crystal  functional  remark  rate per path of exchange with a surface atom (25 °C) [s⁻¹]  rate per path of exchange with a surface atom (100 °C) [s⁻¹]  rate per path of exchange with a surface atom (250 °C) [s⁻¹]  rate per path of exchange with a surface atom (400 °C) [s⁻¹]
single copper adatom on copper (100) with zirconium on a quarter of the top-layer lattice sites  transition-state theory on r2SCAN+rVV10  not checked against measurements; the adatom is metastable, as it's lower once it enters or rearranges the surface; the adatom is partly embedded, or the surface buckles under it; the added element's arrangement is assumed; the prefactor is assumed, and may be tenfold off  1.2e+07  1.8e+08  3.7e+09  2e+10